Simulation summary

Compound; Space group; Case; Functional; V/N [Å³/atom]
As2Ga4NP; I-4; +1% biaxial strain parallel to (001); PBEsol; 18.8